First-principles data

A B substitutional on Ga adjacent to a B substitutional on Ga (B_Ga–B_Ga) in GaN (charge +1, C1 symmetry, local vibrational mode: the 11th highest of 13 found about its light atoms, in a phonon gap) was studied in r²SCAN (remark: further local modes may be missing), where its fractional contribution to the mode's kinetic energy from the defect boron atom whose nearest nitrogen neighbour is closer equals 0.24, its mode kinetic energy fraction on N at 1.53 Å from the defect's B equals 0.18, its fraction of the mode's kinetic energy on an N atom 1.52 Å from the defect's B (larger fraction of 2 such atoms) equals 0.17, its mode kinetic energy fraction on N at 1.52 Å from the defect B atom (lower value of 2 such neighbors) equals 0.17 and its inclination to the crystallographic c axis of the motion of whichever defect B is nearer to its closest N equals 44 degrees.
S at a substitutional site adjacent to C at a substitutional site (S_Ge–C_Ge) in Ge (at the measured lattice, charge +1, C3v symmetry, local vibrational mode: the highest of 2, 2-fold degenerate) was studied in r²SCAN, where its fraction of the mode's kinetic energy localized on the defect's C atom equals 0.93, its largest single-atom fractional contribution to the mode kinetic energy among the 3 Ge neighbors 2.00 Å away from the C of the defect equals 0.02, its mode KE fraction on one Ge at 2.00 Å from defect C (2nd highest of 3 values) equals 0.02 and its mode KE fraction on one Ge at 2.00 Å from defect C (3rd highest of 3 values) equals 0.02.
A S substitutional on O adjacent to a Cu substitutional on Zn (S_O–Cu_Zn) in ZnO (charge +2, C1 symmetry, local vibrational mode: the 3rd highest of 3 found about its light atoms, mostly of atoms other than the defect's S, in a phonon gap) was studied in r²SCAN, where its mode kinetic energy fraction on O at 1.66 Å from the defect's S equals 0.60, its mode kinetic energy fraction on the larger contributor of 2 nearby Zn atoms equals 0.10, its fraction of the mode's kinetic energy localized on the defect's S atom equals 0.09, its fractional contribution of a nearby zinc atom to the kinetic energy of the mode (lesser of 2 such contributions) equals 0.07 and its kinetic energy fraction of the mode localized on a Cu neighbor at 2.16 Å from the defect S equals 0.04.
Within r²SCAN, P on Te's site next to interstitial H in ZnTe in F-43m (charge 0, C3v symmetry, local vibrational mode: the 7th highest of 7 found about its light atoms, mostly of atoms other than the defect's H and P, in a phonon gap) (remark: the defect has a further local mode, which wasn't calculated) is found to have a largest single-atom fractional contribution to the mode kinetic energy among the 3 Zn neighbors 2.35 Å away from the P of the defect of 0.16, a mode KE fraction on one Zn at 2.35 Å from defect P (2nd highest of 3 values) of 0.14, a mode KE fraction on one Zn at 2.35 Å from defect P (3rd highest of 3 values) of 0.12, a squared amplitude of the normalised mass-weighted eigenvector on a nearby Te atom (highest value among 4 such atoms) of 0.07, a normalized kinetic energy distribution (KED) weight of the Te atom contributing 2nd most to the mode out of 4 nearby of 0.04 and a modal KE fraction (nearby Te, 3rd highest value of 4) of 0.04.
H at an interstitial site adjacent to a B substitutional on Si (H_i–B_Si) in 3C-SiC in F-43m (3C polytype, charge 0, C3v symmetry, local vibrational mode: the 2nd highest of 2, in a phonon gap) was studied in r²SCAN, where its kinetic energy fraction of the mode localized on a C neighbor at 1.09 Å from the defect H equals 0.52, its fraction of the mode's kinetic energy localized on the defect's B atom equals 0.09 and its fraction of the mode's kinetic energy localized on the defect's H atom equals 0.04.
H at an interstitial site adjacent to a C substitutional on As (H_i–C_As) in cubic BAs (charge -1, C3v symmetry, local vibrational mode: the 4th highest of 7 found about its light atoms, mostly of atoms other than the defect's H and C, 2-fold degenerate, in a phonon gap) was studied in r²SCAN (remark: further local modes may be missing), where its largest single-atom fractional contribution to the mode kinetic energy among the 3 B neighbors 1.64 Å away from the C of the defect equals 0.16, its mode KE fraction on one B at 1.64 Å from defect C (2nd highest of 3 values) equals 0.15 and its mode KE fraction on one B at 1.64 Å from defect C (3rd highest of 3 values) equals 0.15.
Within r²SCAN, Lu on Hf's site next to S on O's site in monoclinic HfO2 in P21/c (charge +3, at a 3-fold site of O, C1 symmetry, local vibrational mode: the highest of 2, mainly a stretch of O-S) is found to have a mode kinetic energy fraction on O at 1.57 Å from the defect's S of 0.57 and a fraction of the mode's kinetic energy localized on the defect's S atom of 0.36.
Within r²SCAN, H at an interstitial site adjacent to a F substitutional on O (H_i–F_O) in zircon (ZrSiO4) (charge 0, C1 symmetry, local vibrational mode: the 2nd highest of 4, a bend or wag of H across its bond to Si) is found to have a fraction of the mode's kinetic energy localized on the defect's H atom of 0.96, a fraction of the mode's kinetic energy localized on the defect's F atom of 0.02, a mode KE fraction on one nearby O of 0.02 and an angle of the mode eigenvector to the crystallographic c axis at the defect's hydrogen atom of 51 degrees.